CoNiF4 (Cmmm, #65), +1.2% biaxial strain in the (001) plane by LDA (VWN)+U -> largest on-site spin moment 2.736 μB
Ba2LaFeO6 (Fm-3m, #225) by MS2 -> largest on-site spin moment 2.424 μB
LaTiAl2O6 (P4/nbm) by r²SCAN -> largest on-site spin moment 0.793 μB
CsTiCl3 (P63/mmc, #194), -0.5% biaxial strain in the (0001) plane by vdW-DF-cx (remark: doubtful: the k-mesh, or the interpolation on it, may be too coarse) -> largest on-site spin moment 0.982 μB